Simulation summary

When Sn2Cu2YBa (space group #164) (in the unit cell of BaYCu2Pb2) is calculated with AM05, the density of states within about 0.2 eV of the Fermi level is 0.458 states/eV per atom. We ran GGA-PBEsol on Rh2Cr (space group #139) and found that its density of states within about 0.2 eV of the Fermi level is 1.014 states/eV per atom, its mean Fermi velocity is 4.346 10⁵ m/s, its shear modulus (Hill average) is 152.0 GPa, its Young's modulus (Hill average) is 387.2 GPa, its elastic constant C11 is 553.4 GPa and its elastic constant C12 is 104.4 GPa. When Ga2CoHf6 (space group #189) is calculated with LDA, the density of states within about 0.2 eV of the Fermi level is 1.075 states/eV per atom. We ran LDA on GaAu (space group #62) and found that its density of states within about 0.2 eV of the Fermi level is 0.246 states/eV per atom. When Ta4HfC3N (space group #8) (uniaxially strained by +0.5% along [100]) is calculated with GGA-PBEsol, the density of states within about 0.2 eV of the Fermi level is 0.426 states/eV per atom, the energy relative to the unstrained cell is 0.348 meV/atom and the uniaxial stress, positive in tension is 1.941 GPa. When MnB4 (space group #71) (-1.2% (100) biaxial strain) is calculated with GGA-PBEsol, the density of states within about 0.2 eV of the Fermi level is 0.157 states/eV per atom, the spin polarisation near the Fermi level is -18.78 %, the largest spin moment on one atom is 0.510 μB, the energy relative to the unstrained cell is 5.204 meV/atom and the mean in-plane stress, positive in tension is -9.770 GPa. We ran GGA-PBEsol on AlCo7 (space group #225) and found that its density of states within about 0.2 eV of the Fermi level is 1.334 states/eV per atom, its spin polarisation near the Fermi level is -63.09 % and its largest spin moment on one atom is 1.498 μB. We ran WC on RhRuTi4 (space group #123) and found that its density of states within about 0.2 eV of the Fermi level is 0.751 states/eV per atom. We ran HSE on WAlS4 (space group Cmmm) and found that its density of states within about 0.2 eV of the Fermi level is 0.252 states/eV per atom. We ran HSE on MnCoZn4 (space group Immm) and found that its density of states within about 0.2 eV of the Fermi level is 0.213 states/eV per atom, its spin polarisation near the Fermi level is -21.22 % and its largest spin moment on one atom is 4.222 μB. When ZrNi2As2 (space group I4/mmm) (on the lattice of ZrNi2P2) is calculated with r²SCAN, the density of states within about 0.2 eV of the Fermi level is 0.358 states/eV per atom. When InPd5Zr4 (space group #123) is calculated with r2SCAN+D3(BJ), the density of states within about 0.2 eV of the Fermi level is 0.916 states/eV per atom. We ran HSE on LaC2 (space group #225) (in the unit cell of LaN2) and found that its density of states within about 0.2 eV of the Fermi level is 0.680 states/eV per atom and its mean Fermi velocity is 6.676 10⁵ m/s. We ran GGA-PBEsol on α-CTa2 and found that its density of states within about 0.2 eV of the Fermi level is 0.237 states/eV per atom and its mean Fermi velocity is 4.443 10⁵ m/s. When delta-Pd2Al3 (space group P-3m1) (+2% uniaxial strain along [1-100]) is calculated with TM, the density of states within about 0.2 eV of the Fermi level is 0.244 states/eV per atom. We ran r²SCAN on PdCu3Ca2Ge2P2 (space group #5) ((001)-plane biaxial strain: +2.4%, cell clamped out of plane) and found that its density of states within about 0.2 eV of the Fermi level is 0.256 states/eV per atom, its energy relative to the unstrained cell is 11.97 meV/atom and its mean in-plane stress, positive in tension is 4.792 GPa.